DFT results

When an Al₂Ag₁₀La(012) slab in Fmmm, orthorhombic is calculated with r2SCAN, the work function φ is 4.0 eV. When Mn₄Sc₃LuSi₄ in Pm, monoclinic is calculated with r²SCAN+rVV10, from the Fermi surface, the average plasma frequency ωp is 1.46 eV.